First-principles data

| crystal | space group | system | functional | remark | result |
|---|---|---|---|---|---|
| tetragonal Ba4Sr4Ca5 | #87 | - | r²SCAN | - | density of states N(E) averaged over approximately EF ± 0.4 eV 1.392 states/eV per atom |
| orthorhombic Li2MgI4 | #65 | neutral I antisite on the Mg site, periodic cell with 42 atoms | HSE12s | - | calculated largest spacing between adjacent energy levels near the Fermi level 2.576 eV; calculated E_LUMO − E_HOMO 1.247 eV; cell spin magnetic moment 3 μB; largest atomic spin magnetic moment 1.109 μB |
| Ga8Al3 | C2/m | (100) surface, 8.5 Å film | r2SCAN+SOC | doubtful: the cells may differ in a second way, such as a distortion that only some of them made, so their differences needn't come from the stated change | density of states N(E) averaged over approximately EF ± 0.2 eV 0.312 states/eV per atom |
| orthorhombic CaYIr2Ga | #44 | (010) slab, 8.6 Å thick | BEEF-vdW | doubtful | density of states N(E) averaged over approximately EF ± 0.2 eV 0.568 states/eV per atom |